{"formula": "Mg₄Ag₃", "sg": "I4/mmm, tetragonal", "xc": "r²SCAN", "minimum eigenvalue of the electron-phonon resistivity tensor ρ_e-ph at 300 K [micro-ohm cm]": 4.35}